First-principles data

## amorphous MoO3 with 4.1 OH per nm² (a model of molybdenum's native oxide) versus amorphous SiO2 with 4.1 OH per nm², initial uptake of MoCl5 after the inhibitor 3-hexyne (100 Pa; a layer with a one-molecule gap in each cell wherever it stays), precursor at 10 Pa
transition-state theory on optB88-vdW//r2SCAN+rVV10 (no better than guessing on published processes) results
remark: r2SCAN+rVV10 missed its lab check on sticking probabilities; first steps on ideal surfaces, not a film's selectivity; one patch of a glass that a learned potential made; the slab has a lower form; this approach missed its lab check on selectivity; uptake on SiO2 may be too low; uptake on oxidised Mo is rough
log10 of the uptake rate on oxidised Mo over that on SiO2 at 250 °C: -0.4